SnTiSiO6 (space group P1); PBEsol (remark: doubtful: it includes the strain energy of another functional's geometry); energy of mixing ΔE_mix (reference states: SnSi₂O₆ and SnTi₂O₆, both in space group C2) -0.108 meV/atom